Calculated properties

- SiO2 in I4_1/amd: BKS (force field) ΔE (vs. P6222 phase) -101.7 meV/atom
- alpha-quartz GeO2 in P3_221: SevenNet-0 (machine-learned potential) ΔE (vs. P6222 phase) -54.10 meV/atom